HSE06 on r2SCAN geometries predicts that an In atom (neighbours O at 2.11, 2.14, 2.16, 2.26, 2.27 and 2.35 Å; nearest metal Zn at 3.00 Å; 5.82 Å from the defect) at an O vacancy holding one H (charge 0; as H on metal; the missing O was bonded to 1 Ga and 2 Zn; nearest metals Zn at 1.6 Å, Zn at 1.8 Å, Ga at 2.2 Å, Zn at 3.3 Å and Ga at 3.3 Å) in InGaZnO$_{4}$ in a low-density amorphous state at 5.53 g/cm³ (remark: a learned potential made the glass; this form is never the stable one in HSE06) has a net s spin on the atom (in its PAW sphere) of 0.001 electrons, a net p spin on the atom (in its PAW sphere) of 0.001 electrons and a net d spin on the atom (in its PAW sphere) of 0.001 electrons.
transition-state theory with Eckart tunneling on PBE0-D3(BJ)//ωB97X-D3(BJ) (ωB97X-V for some structures) predicts that the gas-phase protolysis Ru(Me-amd)2(CO)2 + (CH3)3CNH2 → Ru((CH3)3CNH)(Me-amd)(CO)2 + HMe-amd (HMe-amd: N,N'-dimethylacetamidine, Me-amd: N,N'-dimethylacetamidinate) (remark: the same calculation in ωB97M-V missed its lab check on rates; in ωB97M-V at 300 °C it's limited by the products' separation, so only an upper bound; overstated, as the saddle lies below the reactants; a second search found a slower path, over a saddle) has a log10 of the rate constant in cm³ molecule⁻¹ s⁻¹ (100 °C, high-pressure limit) of -23.3, a log10 of the rate constant in cm³ molecule⁻¹ s⁻¹ (200 °C, high-pressure limit) of -20.1, a log10 of the rate constant in cm³ molecule⁻¹ s⁻¹ (300 °C, high-pressure limit) of -17.9 and a log10 of the rate constant in cm³ molecule⁻¹ s⁻¹ (400 °C, high-pressure limit) of -16.4.
rev-vdW-DF2//r2SCAN+rVV10 gives a neutral Ga atom on Ge's site in (110) face of germanium capped with hydrogen atoms (1.36 nm² cell) (remark: r2SCAN+rVV10 missed its lab check) a segregation energy from the sixth atomic layer to the top atomic layer (negative if favourable) of 0.21 eV, a segregation energy from the sixth atomic layer to the second atomic layer (negative if favourable) of 0.08 eV, a segregation energy from the sixth atomic layer to the third atomic layer (negative if favourable) of 0.04 eV, a segregation energy from the sixth atomic layer to the fourth atomic layer (negative if favourable) of 0.00 eV and a segregation energy from the sixth atomic layer to the top atomic layer, with that site's H gone to the gas as ½ H2 (negative if favourable) of 0.15 eV.
r²SCAN predicts that the complex formed by Sn on the In site and N on the O site in bixbyite indium(III) oxide (in its lowest form at each charge) (remark: the pair may not be bound; its two charges lie on unlike sites or axes; not checked against measurements) has a transition level above valence band (+2/+1) of 0.25 eV, a pressure coefficient of the transition level's height above the valence band (+2/+1) of -10 meV/GPa and a pressure coefficient of the transition level's depth below the conduction band (+2/+1) of 44 meV/GPa.
ωB97M-V//ωB97X-D3(BJ) predicts that the gas-phase dissociation Si(NMe2)(OMe)2⁺ → Si(OMe)2 + NMe2⁺ (rearranged) (remark: not checked against measurements) has a dissociation energy at 0 K of 2.01 eV.
r²SCAN predicts that an In atom (with a share of the trapped electrons; neighbours O at 2.05, 2.23, 2.25 and 2.27 Å; nearest metal Ga at 2.84 Å; 1.78 Å from the defect) at an O vacancy with one H 2.0 Å away (charge -1; as H on metal; the missing O was bonded to 3 In and 1 Ga; the metals nearest to the vacant site are Ga at 1.8 Å, In at 1.8 Å, In at 2.2 Å, In at 2.4 Å and Ga at 3.8 Å) in amorphous 3:2:1 indium-gallium-zinc oxide (remark: such values missed their lab check, which had only other elements; a learned potential made the glass; it may ionize in a larger cell; metals trap two of the electrons, and in HSE06 such forms are almost never as stable as charge +1; the sign means little, as η is near 1) has a quadrupole coupling C_Q of ¹¹⁵In of -166 MHz and a field-gradient asymmetry η of 0.97.
r2SCAN+rVV10 on r2SCAN geometries predicts that an extra Au atom in amorphous La2O3 (mean over cells' lowest sites) (remark: not checked against measurements; a learned potential made the glass; a charge between them is left out, as it didn't stay on the guest) has a transition level above valence band (+3/+1) of 0.57 eV.
r2SCAN on r2SCAN+rVV10 geometries predicts that a C atom (in C7H9MgO3; bonded to O and 3 C) of the adsorbed product of the step O-Mg(EtCp)* + O3 → O-Mg(EtCpO3)* (earlier: Mg(EtCp)2 binds at O-H and loses EtCp as EtCpH) on α-cristobalite SiO2(101) with 4.9 single silanols per nm² (coverage 0.61 per nm²) (remark: the product may have lower forms) has a Bader charge of C (ground state) of 0.47 e, a Bader charge of C (with the core hole, counting its charge) of -0.53 e and an adsorbate's gain of Bader electrons with the core hole (which overstates the charge transfer) of 0.07.
rev-vdW-DF2 predicts that SiMe3(NMe2) adsorbed on bare tetragonal W2N(001), of the β-Mo2N type (coverage 0.68 per nm², intact) (remark: the same calculation in r2SCAN+rVV10 missed its lab check; the surface is metastable, as it has a lower form; at best metastable, as a reacted form is lower in r2SCAN+rVV10) has an adsorption energy (negative if bound) of -1.46 eV.
HSE06 on r2SCAN geometries gives a Zn atom (bonded to 4 O; 2.65 Å from the defect) at interstitial H (charge -1; as a hydroxyl; nearest metals Zn at 2.4 Å, Zn at 2.4 Å, Zn at 2.6 Å, Zn at 2.7 Å and Zn at 3.2 Å) in amorphous Ga-Zn oxide (Ga:Zn = 1:1) (remark: such values missed their lab check; a learned potential made the glass; metals trap two of the electrons; includes a lasting rearrangement of the glass) a quadrupole coupling C_Q of ⁶⁷Zn of 20.8 MHz.
HISS predicts that Mo on Ga's site in zinc-blende GaAs (F-43m) (net spin 2 μB at charge +1 and 1 μB at charge 0) (remark: the spin is unsure; such values missed their lab check) has an emission width at 0 K (electron capture at charge +1) of 0.10 eV and an emission width at 0 K (hole capture at charge 0) of 0.10 eV.
PBEsol on HSE06 geometries gives vanadium on the Si site in 4H-silicon carbide (P6$_{3}$mc, hexagonal) (4H polytype, charge -1, spin 1, on the quasi-cubic site of Si, about C3v symmetry, nucleus: V with 4 C at 2.02 to 2.06 Å, part of the defect and with the most spin) a net spin on the atom (in its Voronoi cell) of 1.700 electrons.
PBE0-D3(BJ) on r2SCAN+rVV10 geometries gives one H2O molecule in a-Hf$_{2}$Si$_{2}$O$_{5}$N$_{2}$ (at one cell's bottleneck, centred 1.69 Å from the nearest atom of the undisturbed glass, closest contact H to O 1.40 Å) (remark: not checked against measurements; a learned potential made the glass; bonds of the glass change; for the intact gas, which may also react with the glass; the gas reacts beyond the saddle; a lower path may be missing) a barrier to permeation (highest point of the easiest path through the glass, relative to the free gas) of 2.88 eV and a barrier to diffusion (highest point of the easiest path through the glass, relative to the lowest site) of 4.55 eV.
rev-vdW-DF2//r2SCAN+rVV10 gives the etch step *WF5 + *F → WF6(g) (the W is an adatom, and takes F from the terrace) on W(110) at a terrace loading of 0.9 F/nm² (1.13 nm² cell) (remark: not checked against measurements; the initial surface has a lower form) a reaction energy (to the separated products) of 3.03 eV and a reaction energy (to the adsorbed products, before desorption) of 1.45 eV.
ωB97M-V/SMD//B3LYP-D4 predicts that the transition state in the aqueous cleavage of the Sc-N bond of Sc(OH)F(H2O)-NHSc(OH)2(H2O) (a cluster model of ScN) by OH⁻ (3 further explicit waters, etchant at 1 mol/L, hydrolysis; at this point: Sc-N breaks and H transfer) has a Sc-N Wiberg bond order (bond to the leaving group) of 0.15, an intrinsic atomic orbital charge on the central Sc of 1.34 e and an intrinsic atomic orbital charge on the leaving N of -1.01 e.
DD-PBE0 gives nitrogen substituting for oxygen in amorphous indium gallium oxide with In:Ga = 1:5 (at an O site originally bonded to Ga at 1.84 Å, Ga at 1.91 Å, Ga at 1.95 Å, Fermi level at the conduction band minimum, against ½N2 and ½O2) (remark: a learned potential made the glass; not checked against measurements, and a related check on crystals missed; a single hole may be bound too weakly; one site in one model) a formation energy (charge 0) of 4.50 eV.